Relaxed structures from a DFT study of N on O's site near the interface of amorphous Al2O3 on amorphous In3GaZn2O8

They can include metastable forms and reference structures, such as a clean host or a free molecule. Learned potentials proposed many of the starting structures, and made any amorphous part.

A periodic cell (Al104Ga20In60NO315Zn40, charge +5), relaxed in HSE06:
540
Lattice="11 11 0 -11 11 0 0 0 26.1985" pbc="T T T"
O 0.32 10.027 0.209
O 0.315 21.09 0.2
O 7.536 9.442 0.258
O -3.457 9.501 0.264
In -2.701 14.518 0.402
In -2.817 3.504 0.461
O -5.486 7.244 0.581
O 5.545 7.164 0.638
In 2.591 3.797 0.671
In 2.62 14.767 0.652
Zn 6.884 11.188 0.793
Zn -4.075 11.26 0.817
Zn 3.559 11.343 0.771
Zn -7.418 11.4 0.762
Ga -5.241 5.388 1.028
O -1.72 16.177 1.004
O -1.754 5.122 1.101
In 3.479 7.471 1.085
O 1.317 7.684 1.143
In -1.609 9.089 1.063
O 6.012 14.144 1.099
Ga -5.237 16.287 1.066
In 3.458 18.513 1.085
O 1.32 18.739 1.105
In -1.61 20.111 1.099
O -4.992 14.224 1.193
O 3.886 5.239 1.442
In 0.098 5.995 1.406
O 3.902 16.246 1.415
In 0.144 17.016 1.388
Zn 0.053 2.454 1.589
Zn 0.109 13.421 1.599
O -7.728 9.722 1.729
O 3.281 9.666 1.742
O -1.763 13.254 1.718
O -1.807 2.292 1.793
Zn 1.345 9.682 1.949
Zn -9.662 9.761 1.915
O 3.335 13.033 1.913
O -7.692 13.084 1.946
O 1.1 14.985 2.248
O 1.057 4.013 2.286
O -1.508 7.497 2.409
O -1.469 18.482 2.378
O 5.886 11.12 2.463
O -5.144 11.163 2.464
O -2.112 10.499 2.587
O 0.905 11.797 2.566
O -10.136 11.851 2.595
O 8.907 10.506 2.652
Zn -2.483 16.731 2.704
O -4.446 5.685 2.755
Zn -2.499 5.746 2.772
In 5.414 13.123 2.776
In -5.654 13.171 2.814
O -4.424 16.687 2.761
O -7.006 7.314 3.134
O 3.936 7.3 3.148
Zn 4.165 5.268 3.426
Zn 4.174 16.125 3.395
In -6.678 9.512 3.526
Ga -0.632 11.106 3.477
Ga 2.395 12.531 3.473
Ga -8.663 12.585 3.485
Zn -2.077 13.725 3.535
Zn -2.023 2.712 3.644
In 4.332 9.478 3.557
Ga 10.373 11.125 3.56
O 0.673 17.518 3.584
O 0.287 20.46 3.594
O 0.571 6.512 3.695
O 0.278 9.448 3.651
O -3.818 13.005 3.945
O 7.241 12.973 3.955
O -1.483 15.507 4.002
Ga -0.784 7.771 4.117
In -3.706 10.733 4.131
Ga -0.707 18.735 4.077
O -1.44 4.505 4.168
O -4.83 8.976 4.2
O 6.198 8.974 4.222
In 7.337 10.733 4.203
O 4.786 14.474 4.191
Zn 2.335 7.163 4.282
O 3.554 11.344 4.307
O -7.473 11.401 4.291
O -6.264 14.591 4.252
In 0.73 15.459 4.274
Zn 2.425 18.115 4.297
In 0.71 4.46 4.361
In -4.606 6.944 4.538
In 6.532 6.952 4.551
O -0.943 12.471 4.623
O -0.841 1.49 4.758
O 2.764 16.277 4.826
O 1.818 2.636 4.932
O 2.635 5.327 4.855
O 1.809 13.583 4.877
O -2.478 7.128 4.986
O -2.365 18.184 4.973
O -7.951 8.746 5.227
O 2.996 8.722 5.247
Zn 1.29 20.505 5.27
Zn 1.228 9.498 5.392
O -2.191 10.185 5.601
In 6.398 13.826 5.643
In -4.602 13.929 5.622
O -4.038 16.019 5.634
O -4.153 4.943 5.702
O 8.865 10.241 5.727
O -0.184 8.142 5.915
O -0.039 19.101 5.851
O -4.634 11.514 5.985
O 6.368 11.544 5.988
Zn -6.633 11.566 6.009
In -1.943 15.963 6.03
In 3.345 3.949 6.117
In -2.082 5.06 6.096
Zn 4.35 11.506 6.062
O 5.244 6.958 6.215
In 3.147 14.849 6.194
O -5.717 7.058 6.324
O 0.221 15.817 6.268
In -1.835 12.058 6.483
Zn 1.16 12.613 6.501
Zn 1.364 1.618 6.587
O 4.567 13.396 6.626
O 0.131 4.806 6.689
O -9.941 10.701 6.716
In 9.46 12.01 6.689
O -6.373 13.414 6.664
O -2.665 2.937 6.795
In -2.202 8.465 6.801
O -2.827 13.973 6.774
In -2.019 19.387 6.815
O 1.279 10.687 6.861
Zn 0.449 17.561 6.996
Zn 0.373 6.7 7.098
In 3.991 8.268 7.1
In -7.033 8.378 7.129
Zn -5.2 5.468 7.261
Zn -4.983 16.541 7.259
O -1.714 6.533 7.62
O 4.454 10.273 7.633
O -0.378 12.961 7.552
O -1.571 17.367 7.586
O 2.244 3.031 7.71
O -6.746 10.458 7.666
O 2.162 13.797 7.769
O 1.878 18.776 7.815
O 1.854 7.818 7.869
O 7.252 8.738 7.918
In 6.593 10.767 7.932
O -0.03 1.775 8.033
O 4.279 4.829 7.983
In -4.599 10.85 8.003
Ga 0.919 20.421 8.04
O -3.846 8.855 8.064
O 4.153 15.729 8.056
Ga 1.034 9.55 8.239
O -2.661 11.592 8.386
O 8.455 11.646 8.522
In 0.397 3.763 8.579
O -0.762 19.962 8.612
In 4.031 13.495 8.692
In -6.894 13.688 8.716
O -0.732 9.269 8.828
In 7.751 13.822 8.828
O -4.202 4.81 8.888
O 5.984 12.7 8.942
In -3.152 13.816 8.874
O -4.087 15.878 8.892
O -5.026 12.795 9.028
In 0.432 14.018 9.105
Zn -2.539 5.79 9.196
O 4.594 8.038 9.24
Zn -2.237 16.588 9.226
O -6.718 8.205 9.271
O -1.529 4.088 9.608
O -9.324 10.098 9.568
Zn -10.016 11.943 9.611
O -1.484 14.842 9.738
Zn 2.35 18.393 9.681
Zn 2.275 7.625 9.818
In 6.789 8.141 9.849
O 1.98 9.663 9.832
In 4.924 5.437 9.906
In -4.544 8.305 9.939
In 4.174 10.065 9.851
In -7.273 10.294 9.903
In -1.501 11.124 10.038
O 3.517 11.981 10.018
In 4.817 16.213 9.989
O 6.526 10.202 10.232
O -5.126 10.342 10.206
O -8.127 12.469 10.184
O 0.107 12.296 10.321
Ga -0.792 19.151 10.296
O -2.543 7.33 10.404
Ga -0.876 8.152 10.351
O 1.783 14.895 10.406
O -2.362 18.145 10.411
O 1.297 3.947 10.513
In 8.688 11.132 10.535
O 0.491 6.984 10.573
O -6.567 14.581 10.615
Zn 1.763 11.464 10.714
O 4.541 14.314 10.725
O 0.652 18.109 10.686
O -2.829 12.646 10.837
O -0.484 1.395 10.856
Zn -4.748 12.279 10.898
O 7.838 13.053 10.942
O 3.221 6.425 11.007
Zn 5.829 12.802 10.98
O 3.228 17.286 10.993
O -4.99 6.526 11.052
O 6.12 6.569 11.149
Ga 2.808 3.071 11.293
O -1.289 20.534 11.441
O -1.149 9.591 11.526
In -1.74 3.412 11.589
Ga 2.915 14.015 11.637
In 1.445 5.605 11.871
In -1.705 13.955 11.926
In 1.339 16.439 11.874
O -7.292 9.565 11.969
O 3.799 9.571 12.008
Zn -3.19 6.561 12.149
In -6.553 7.457 12.211
In 4.592 7.551 12.236
Zn -2.969 17.448 12.208
O 2.19 12.481 12.338
O -0.081 14.954 12.511
Ga -0.081 1.246 12.614
O -4.791 8.5 12.641
O -5.388 12.169 12.655
O -2.883 15.584 12.704
O 2.667 4.129 12.836
O -2.814 4.736 12.766
O 6.267 8.598 12.81
Zn -5.476 10.289 12.823
O 5.44 12.226 12.759
Zn 5.55 10.359 12.925
O -9.388 11.422 12.854
O 2.883 15.32 12.908
N -8.46 12.371 13.026
O -0.354 2.984 13.184
Ga -1.102 9.06 13.298
O -0.913 12.387 13.341
O 9.663 11.26 13.376
Ga -1.198 20.287 13.391
O -2.325 7.669 13.508
O -2.248 18.715 13.532
O 0.302 5.647 13.648
In -8.566 9.381 13.569
In 2.447 9.382 13.597
Ga 0.908 12.512 13.627
O 0.59 8.347 13.65
O -7.632 12.078 13.797
O 3.394 7.4 13.862
O 0.686 16.845 13.924
O 0.533 19.68 13.943
Zn 4.037 4.533 14.025
O 3.422 18.529 13.951
O -5.234 14.844 14.139
Ga -5 13.012 14.211
O 5.757 14.878 14.242
Al -0.051 15.286 14.238
Ga 5.986 13.03 14.281
Al -3.38 15.196 14.348
Al -3.423 4.23 14.388
Zn 3.902 15.441 14.429
Al -0.216 4.19 14.474
O 1.392 10.944 14.498
O -3.214 13.401 14.529
O 7.8 13.404 14.534
In -3.939 8.42 14.576
In 7.158 8.483 14.682
O -4.644 10.354 14.694
Al 0.6 6.981 14.776
O 6.387 10.443 14.786
O 0.951 13.939 14.797
O -1.596 9.916 14.874
Al 0.644 18.192 14.967
O 9.238 9.76 15.204
O -1.529 15.488 15.25
In 9.029 11.873 15.323
In -1.765 12.067 15.258
O -1.707 4.463 15.41
O -3.785 5.743 15.409
O -3.739 16.621 15.423
O 3.009 9.258 15.64
O -8.051 9.388 15.594
Al 3.577 7.504 15.729
O 4.048 5.57 15.754
Al -7.412 7.623 15.813
O -9.455 11.904 15.775
O 0.871 4.071 15.857
O 1.894 6.642 15.877
O -0.78 7.2 15.875
O 5.554 7.562 15.925
O -5.648 12.52 15.947
O 4.012 16.784 15.915
O -5.43 7.682 15.965
O 5.254 12.561 15.975
O -0.771 18.189 16.015
Al -2.127 17.05 16.136
O 1.898 17.89 16.139
Al -2.223 6.195 16.216
Al 1.835 10.486 16.215
Al -1.22 8.915 16.306
Al -4.776 11.015 16.294
O 3.009 14.542 16.311
O 3.027 3.218 16.377
Al 2.412 4.962 16.399
Al 5.719 5.738 16.394
Al -5.301 5.843 16.426
Al -9.176 10.385 16.438
Al 6.069 11.016 16.393
O -0.693 2.127 16.53
Al 1.271 2.424 16.514
O -2.878 8.156 16.645
Al 1.24 13.646 16.572
Al -1.285 19.797 16.561
O 8.055 8.075 16.744
O -0.587 13.063 16.732
Al 2.338 16.216 16.705
O -3.104 11.308 16.819
O 2.076 12.109 16.837
O 0.28 9.706 16.886
O 7.743 11.337 16.921
Al -6.42 13.73 17.018
Al 4.491 13.832 16.997
O 0.652 15.359 17.041
O 0.301 20.625 17.045
Al -1.547 3.533 17.204
O 5.664 15.17 17.238
Al -1.238 14.63 17.316
O -5.307 15.089 17.259
O 5.423 9.717 17.393
O -5.478 9.827 17.38
Al 6.432 8.127 17.511
Al -4.499 8.239 17.509
O -2.211 5.18 17.719
O 3.693 7.62 17.735
O -2.159 16.18 17.677
O -7.281 7.879 17.834
O -2.97 13.87 17.789
O 7.906 13.868 17.884
O -4.494 6.389 18.016
O -4.524 17.304 18.008
O 2.552 10.199 18.145
O -8.321 10.54 18.058
Al -3.885 4.459 18.209
O 2.209 5.19 18.173
Al -3.782 15.406 18.159
Al 3.983 9.261 18.294
Al -6.899 9.494 18.348
Al -3.077 12.223 18.342
O 1.394 2.39 18.419
Al 7.799 12.207 18.426
O -6.832 12.94 18.548
O 4.16 12.999 18.484
O 2.514 16.377 18.451
Al 0.795 9.614 18.62
Al 2.493 12.087 18.689
O 1.424 13.588 18.72
Al 2.532 6.831 18.797
Al 0.703 20.606 18.781
O -0.694 3.495 18.941
Al -8.425 12.124 19.017
Al 2.68 18.021 18.985
O 1.229 7.957 19.062
O -0.791 14.522 19.144
Al 1.071 15.403 19.064
Al 1.018 4.344 19.2
O 6.73 8.478 19.244
O -0.896 9.124 19.228
O -4.537 11.621 19.168
O 6.363 11.563 19.181
O -4.246 8.548 19.252
O 1.306 19.067 19.26
O -0.954 20.105 19.301
Al -0.159 1.805 19.408
O -1.676 11.909 19.365
O 9.288 11.879 19.352
O -0.008 5.751 19.481
O -10.183 11.206 19.546
O 0.79 11.217 19.485
Al -0.125 12.874 19.482
O 0.018 16.799 19.466
Al -3.867 6.837 19.742
Al -3.854 17.759 19.711
Al -1.666 5.078 19.845
O -3.588 4.733 19.927
Al -0.411 7.472 19.884
O -3.55 15.728 19.904
Al -1.601 16.04 19.913
O -2.144 6.837 19.971
Al 4.984 12.528 20.012
O -2.141 17.809 20.04
Al -0.424 18.435 19.973
O 4.417 9.299 20.083
O -6.534 9.444 20.122
Al -5.893 12.534 20.055
Al 6.263 9.938 20.273
Al -4.655 10.016 20.315
Al -1.55 10.38 20.25
Al 9.37 10.369 20.312
O 3.341 6.666 20.364
O 3.248 11.856 20.405
O -7.694 11.923 20.605
O 3.424 17.819 20.569
O 1.863 4.193 20.805
O -5.11 6.397 20.926
O 5.853 6.372 20.87
O 1.821 15.33 20.879
O -5.102 13.842 21.008
O 5.851 13.804 21.003
O 0.456 1.962 21.11
O -3.05 10.228 21.059
O 7.858 10.194 21.059
Al 4.71 7.721 21.194
O 0.453 12.906 21.217
Al -6.192 7.776 21.345
Al -4.899 15.64 21.343
Al 0.959 11.188 21.398
O 5.459 11.331 21.373
O -5.433 11.376 21.417
Al 6.067 15.621 21.378
O -1.262 4.625 21.528
O -9.028 9.85 21.544
O 2.032 9.768 21.517
Al 3.731 10.454 21.455
Al -10.102 11.253 21.546
Al 2.9 5.465 21.565
O 0.047 7.463 21.592
Al -7.265 10.412 21.599
O -1.191 15.657 21.611
Al 2.906 16.517 21.644
O -0.59 10.418 21.692
O 0.041 18.486 21.673
O 10.331 10.484 21.755
O -4.857 8.83 21.936
O 6.029 8.773 21.901
Al 1.328 3.081 22.105
Al 1.352 14.102 22.06
O 4.329 4.609 22.179
O 4.302 15.57 22.236
Al 6.461 12.618 22.337
Al -0.022 5.763 22.437
Al 1.614 8.118 22.36
Al -4.501 12.703 22.356
Al 1.611 19.215 22.388
O 3.532 8.088 22.532
Al 0.063 16.768 22.515
O -7.4 8.441 22.555
Al 7.399 9.536 22.638
O 1.76 6.218 22.667
Al -3.476 9.624 22.659
O -2.844 13.318 22.71
O 8.121 13.278 22.695
O -3.851 15.865 22.84
O 1.843 17.381 22.761
O -3.89 4.846 22.866
Al -2.233 4.134 22.958
O 2.717 13.385 23.004
Al -2.199 15.121 22.974
O -8.254 13.566 23.057
O 0.475 4.022 23.268
O 3.891 10.828 23.278
O -7.054 11 23.337
O 0.639 15.077 23.307
O 8.837 8.851 23.431
Al -0.552 10.029 23.397
O 0.97 11.381 23.397
O -9.968 11.634 23.362
Al -0.741 20.939 23.418
O -2.047 8.947 23.451
O 6.893 11.032 23.515
Al 4.099 14.361 23.52
O -4.006 11.126 23.569
Al -6.852 14.509 23.559
O -1.311 5.9 23.674
O 5.531 13.34 23.7
O -5.438 13.439 23.717
O 0.693 8.77 23.841
O -1.232 16.875 23.761
O 0.673 19.92 23.848
Al 2.591 11.818 23.855
Al -8.347 12.003 23.899
O -6.027 6.548 23.971
Al -4.506 5.823 24.236
O 4.917 6.318 24.165
Al 4.08 7.81 24.181
Al -6.9 8.002 24.194
Al 5.32 10.728 24.327
Al -2.442 12.548 24.278
Al 8.582 12.603 24.281
Al -4.498 16.726 24.259
Al -1.803 7.412 24.374
Al -5.614 10.881 24.371
Al -1.832 18.351 24.42
O 9.801 11.315 24.509
O -1.726 3.383 24.606
O -1.185 11.328 24.564
O -1.647 14.362 24.596
O -3.502 7.192 24.804
O 5.334 9.016 24.766
O -5.656 9.173 24.809
Al 0.025 3.81 24.945
Al 0.092 14.825 24.947
O -3.513 18.082 24.855
Al 0.497 0.596 25.304
O 2.764 7.997 25.326
O -6.997 14.422 25.34
O 3.998 14.359 25.303
O 2.762 19.099 25.31
Al 0.494 11.578 25.366
O 2.308 11.567 25.532
O -8.697 11.65 25.546
O -4.409 4.746 25.637
Al 0.968 8.372 25.607
O 7.443 12.761 25.64
Al 5.639 13.484 25.588
Al -5.303 13.642 25.621
O -4.408 15.577 25.599
Al 0.961 19.451 25.603
O -3.539 12.809 25.668
O 0.347 2.292 25.833
O -0.787 7.734 25.778
Al 6.5 8.193 25.827
Al -4.492 8.278 25.8
O 5.15 11.684 25.82
O 0.448 13.304 25.839
O -0.794 18.82 25.752
O 0.989 4.894 25.948
O -5.824 11.817 25.864
O 1.041 15.921 25.955
